Relaxed structures from a DFT study of BN (P63/mmc); layered hexagonal structure, in shear on (10-10) along [-12-10]

They can include metastable forms, forms that only their symmetry keeps from distorting, and reference structures, such as a clean host or a free molecule. Many lattices were held, and may come from another functional.

The crystal (BN), relaxed in r2SCAN+rVV10 with its shear strain held at 1.4% and its other strains free:
{"group": "P2_1/m", "cell": {"a": 2.484, "b": 6.525, "c": 2.499, "beta": 119.39}, "sites": [["B", "2e", 0.1663, 0.25, 0.3366], ["N", "2e", 0.1671, 0.75, 0.3285]]}

The crystal (BN), relaxed in r2SCAN+rVV10 with its shear strain held at 3.5% and its other strains free:
{"group": "P2_1/m", "cell": {"a": 2.463, "b": 6.524, "c": 2.498, "beta": 118.44}, "sites": [["B", "2e", 0.3352, 0.75, 0.658], ["N", "2e", 0.3309, 0.25, 0.679]]}

The crystal (BN), relaxed in r2SCAN+rVV10 with its shear strain held at 7% and its other strains free:
{"group": "P2_1/m", "cell": {"a": 2.431, "b": 6.516, "c": 2.494, "beta": 116.78}, "sites": [["B", "2e", 0.3355, 0.75, 0.6512], ["N", "2e", 0.329, 0.25, 0.6891]]}

The crystal (BN), relaxed in r2SCAN+rVV10 with its shear strain held at 10.5% and its other strains free:
{"group": "P2_1/m", "cell": {"a": 2.404, "b": 6.496, "c": 2.488, "beta": 115.02}, "sites": [["B", "2e", 0.3407, 0.75, 0.6414], ["N", "2e", 0.3213, 0.25, 0.7017]]}

The crystal (BN), relaxed in r2SCAN+rVV10 with its shear strain held at 14% and its other strains free:
{"group": "P2_1/m", "cell": {"a": 2.38, "b": 6.479, "c": 2.481, "beta": 113.2}, "sites": [["B", "2e", 0.3572, 0.75, 0.6345], ["N", "2e", 0.3016, 0.25, 0.7113]]}

The crystal (BN), relaxed in r2SCAN+rVV10 with its shear strain held at 17.5% and its other strains free:
{"group": "P2_1/m", "cell": {"a": 2.361, "b": 6.462, "c": 2.473, "beta": 111.3}, "sites": [["B", "2e", 0.367, 0.75, 0.6177], ["N", "2e", 0.2881, 0.25, 0.7306]]}

The crystal (BN), relaxed in r2SCAN+rVV10 with its shear strain held at 21% and its other strains free:
{"group": "P2_1/m", "cell": {"a": 2.346, "b": 6.436, "c": 2.463, "beta": 109.34}, "sites": [["B", "2e", 0.1296, 0.25, 0.394], ["N", "2e", 0.22, 0.75, 0.2554]]}

The crystal (BN), relaxed in r2SCAN+rVV10 with its shear strain held at 24.5% and its other strains free:
{"group": "P2_1/m", "cell": {"a": 2.337, "b": 6.372, "c": 2.452, "beta": 107.32}, "sites": [["B", "2e", 0.1186, 0.25, 0.3917], ["N", "2e", 0.2362, 0.75, 0.2556]]}

The crystal (BN), relaxed in r2SCAN+rVV10 with its shear strain held at 28% and its other strains free:
{"group": "P2_1/m", "cell": {"a": 2.33, "b": 6.331, "c": 2.442, "beta": 105.31}, "sites": [["B", "2e", 0.1157, 0.25, 0.3939], ["N", "2e", 0.2441, 0.75, 0.2513]]}

The crystal (BN), relaxed in r2SCAN+rVV10 with its shear strain held at 31.5% and its other strains free:
{"group": "P2_1/m", "cell": {"a": 2.329, "b": 6.255, "c": 2.433, "beta": 103.28}, "sites": [["B", "2e", 0.12, 0.25, 0.3982], ["N", "2e", 0.2459, 0.75, 0.2446]]}

The crystal (BN), relaxed in r2SCAN+rVV10 with its shear strain held at 35% and its other strains free:
{"group": "P2_1/m", "cell": {"a": 2.33, "b": 6.197, "c": 2.424, "beta": 101.25}, "sites": [["B", "2e", 0.3829, 0.75, 0.6017], ["N", "2e", 0.2444, 0.25, 0.7575]]}

The crystal (BN), relaxed in r2SCAN+rVV10 with its shear strain held at 42% and its other strains free:
{"group": "P2_1/m", "cell": {"a": 2.339, "b": 5.994, "c": 2.408, "beta": 97.25}, "sites": [["B", "2e", 0.1322, 0.25, 0.396], ["N", "2e", 0.2584, 0.75, 0.2421]]}

The crystal (BN), relaxed in r2SCAN+rVV10 with its shear strain held at 38.5% and its other strains free:
{"group": "P2_1/m", "cell": {"a": 2.333, "b": 6.1, "c": 2.417, "beta": 99.26}, "sites": [["B", "2e", 0.1237, 0.25, 0.4014], ["N", "2e", 0.2584, 0.75, 0.2393]]}

The crystal (BN), relaxed in rev-vdW-DF2 with its shear strain held at 1.4% and its other strains free:
{"group": "P2_1/m", "cell": {"a": 2.496, "b": 6.542, "c": 2.511, "beta": 119.39}, "sites": [["B", "2e", 0.3342, 0.75, 0.6631], ["N", "2e", 0.3324, 0.25, 0.6718]]}

The crystal (BN), relaxed in rev-vdW-DF2 with its shear strain held at 3.5% and its other strains free:
{"group": "P2_1/m", "cell": {"a": 2.475, "b": 6.538, "c": 2.509, "beta": 118.44}, "sites": [["B", "2e", 0.1646, 0.25, 0.3422], ["N", "2e", 0.1692, 0.75, 0.3207]]}

The crystal (BN), relaxed in rev-vdW-DF2 with its shear strain held at 7% and its other strains free:
{"group": "P2_1/m", "cell": {"a": 2.443, "b": 6.539, "c": 2.506, "beta": 116.78}, "sites": [["B", "2e", 0.3365, 0.75, 0.6485], ["N", "2e", 0.3281, 0.25, 0.6919]]}

The crystal (BN), relaxed in rev-vdW-DF2 with its shear strain held at 10.5% and its other strains free:
{"group": "P2_1/m", "cell": {"a": 2.415, "b": 6.526, "c": 2.5, "beta": 115.03}, "sites": [["B", "2e", 0.3447, 0.75, 0.6393], ["N", "2e", 0.3174, 0.25, 0.7042]]}

The crystal (BN), relaxed in rev-vdW-DF2 with its shear strain held at 14% and its other strains free:
{"group": "P2_1/m", "cell": {"a": 2.391, "b": 6.507, "c": 2.492, "beta": 113.18}, "sites": [["B", "2e", 0.3543, 0.75, 0.6295], ["N", "2e", 0.3043, 0.25, 0.7166]]}

The crystal (BN), relaxed in rev-vdW-DF2 with its shear strain held at 17.5% and its other strains free:
{"group": "P2_1/m", "cell": {"a": 2.372, "b": 6.457, "c": 2.483, "beta": 111.29}, "sites": [["B", "2e", 0.3721, 0.75, 0.6251], ["N", "2e", 0.2827, 0.25, 0.7236]]}

The crystal (BN), relaxed in rev-vdW-DF2 with its shear strain held at 21% and its other strains free:
{"group": "P2_1/m", "cell": {"a": 2.357, "b": 6.449, "c": 2.473, "beta": 109.32}, "sites": [["B", "2e", 0.3882, 0.75, 0.6212], ["N", "2e", 0.262, 0.25, 0.7299]]}

The crystal (BN), relaxed in rev-vdW-DF2 with its shear strain held at 24.5% and its other strains free:
{"group": "P2_1/m", "cell": {"a": 2.347, "b": 6.384, "c": 2.463, "beta": 107.32}, "sites": [["B", "2e", 0.1075, 0.25, 0.3846], ["N", "2e", 0.2473, 0.75, 0.2619]]}

The crystal (BN), relaxed in rev-vdW-DF2 with its shear strain held at 28% and its other strains free:
{"group": "P2_1/m", "cell": {"a": 2.341, "b": 6.305, "c": 2.452, "beta": 105.29}, "sites": [["B", "2e", 0.3854, 0.75, 0.6076], ["N", "2e", 0.2544, 0.25, 0.7484]]}

The crystal (BN), relaxed in rev-vdW-DF2 with its shear strain held at 31.5% and its other strains free:
{"group": "P2_1/m", "cell": {"a": 2.337, "b": 6.251, "c": 2.441, "beta": 103.25}, "sites": [["B", "2e", 0.3873, 0.75, 0.6032], ["N", "2e", 0.247, 0.25, 0.7552]]}

The crystal (BN), relaxed in rev-vdW-DF2 with its shear strain held at 35% and its other strains free:
{"group": "P2_1/m", "cell": {"a": 2.34, "b": 6.162, "c": 2.432, "beta": 101.21}, "sites": [["B", "2e", 0.3823, 0.75, 0.6002], ["N", "2e", 0.2458, 0.25, 0.7611]]}

The crystal (BN), relaxed in rev-vdW-DF2 with its shear strain held at 42% and its other strains free:
{"group": "P2_1/m", "cell": {"a": 2.349, "b": 5.89, "c": 2.414, "beta": 97.18}, "sites": [["B", "2e", 0.376, 0.75, 0.6026], ["N", "2e", 0.2351, 0.25, 0.7644]]}

The crystal (BN), relaxed in rev-vdW-DF2 with its shear strain held at 38.5% and its other strains free:
{"group": "P2_1/m", "cell": {"a": 2.342, "b": 6.037, "c": 2.423, "beta": 99.19}, "sites": [["B", "2e", 0.3796, 0.75, 0.6002], ["N", "2e", 0.2397, 0.25, 0.7633]]}

The crystal (BN), relaxed in optB88-vdW with its shear strain held at 1.4% and its other strains free:
{"group": "P2_1/m", "cell": {"a": 2.496, "b": 6.589, "c": 2.511, "beta": 119.39}, "sites": [["B", "2e", 0.1659, 0.25, 0.3367], ["N", "2e", 0.1676, 0.75, 0.3284]]}

The crystal (BN), relaxed in optB88-vdW with its shear strain held at 3.5% and its other strains free:
{"group": "P2_1/m", "cell": {"a": 2.475, "b": 6.586, "c": 2.51, "beta": 118.44}, "sites": [["B", "2e", 0.1645, 0.25, 0.842], ["N", "2e", 0.1693, 0.75, 0.821]]}

The crystal (BN), relaxed in optB88-vdW with its shear strain held at 7% and its other strains free:
{"group": "P2_1/m", "cell": {"a": 2.443, "b": 6.59, "c": 2.506, "beta": 116.78}, "sites": [["B", "2e", 0.1599, 0.25, 0.8505], ["N", "2e", 0.1755, 0.75, 0.8094]]}

The crystal (BN), relaxed in optB88-vdW with its shear strain held at 10.5% and its other strains free:
{"group": "P2_1/m", "cell": {"a": 2.415, "b": 6.595, "c": 2.5, "beta": 115.03}, "sites": [["B", "2e", 0.1516, 0.25, 0.3578], ["N", "2e", 0.1863, 0.75, 0.2993]]}

The crystal (BN), relaxed in optB88-vdW with its shear strain held at 14% and its other strains free:
{"group": "P2_1/m", "cell": {"a": 2.392, "b": 6.577, "c": 2.493, "beta": 113.19}, "sites": [["B", "2e", 0.1398, 0.25, 0.8678], ["N", "2e", 0.2015, 0.75, 0.7868]]}

The crystal (BN), relaxed in optB88-vdW with its shear strain held at 17.5% and its other strains free:
{"group": "P2_1/m", "cell": {"a": 2.372, "b": 6.521, "c": 2.484, "beta": 111.3}, "sites": [["B", "2e", 0.1346, 0.25, 0.8788], ["N", "2e", 0.2104, 0.75, 0.7732]]}

The crystal (BN), relaxed in optB88-vdW with its shear strain held at 21% and its other strains free:
{"group": "P2_1/m", "cell": {"a": 2.358, "b": 6.489, "c": 2.474, "beta": 109.33}, "sites": [["B", "2e", 0.118, 0.25, 0.8814], ["N", "2e", 0.2316, 0.75, 0.7686]]}

The crystal (BN), relaxed in optB88-vdW with its shear strain held at 24.5% and its other strains free:
{"group": "P2_1/m", "cell": {"a": 2.347, "b": 6.454, "c": 2.465, "beta": 107.34}, "sites": [["B", "2e", 0.1063, 0.25, 0.8818], ["N", "2e", 0.2479, 0.75, 0.7658]]}

The crystal (BN), relaxed in optB88-vdW with its shear strain held at 28% and its other strains free:
{"group": "P2_1/m", "cell": {"a": 2.341, "b": 6.418, "c": 2.454, "beta": 105.31}, "sites": [["B", "2e", 0.109, 0.25, 0.8906], ["N", "2e", 0.2503, 0.75, 0.7549]]}

The crystal (BN), relaxed in optB88-vdW with its shear strain held at 31.5% and its other strains free:
{"group": "P2_1/m", "cell": {"a": 2.339, "b": 6.357, "c": 2.445, "beta": 103.28}, "sites": [["B", "2e", 0.1173, 0.25, 0.3998], ["N", "2e", 0.2479, 0.75, 0.2432]]}

The crystal (BN), relaxed in optB88-vdW with its shear strain held at 35% and its other strains free:
{"group": "P2_1/m", "cell": {"a": 2.341, "b": 6.287, "c": 2.435, "beta": 101.24}, "sites": [["B", "2e", 0.3863, 0.75, 0.6045], ["N", "2e", 0.2425, 0.25, 0.7548]]}

The crystal (BN), relaxed in optB88-vdW with its shear strain held at 42% and its other strains free:
{"group": "P2_1/m", "cell": {"a": 2.351, "b": 6.083, "c": 2.419, "beta": 97.24}, "sites": [["B", "2e", 0.1257, 0.25, 0.8899], ["N", "2e", 0.2625, 0.75, 0.7468]]}

The crystal (BN), relaxed in optB88-vdW with its shear strain held at 38.5% and its other strains free:
{"group": "P2_1/m", "cell": {"a": 2.344, "b": 6.193, "c": 2.428, "beta": 99.25}, "sites": [["B", "2e", 0.12, 0.25, 0.9008], ["N", "2e", 0.2604, 0.75, 0.7388]]}
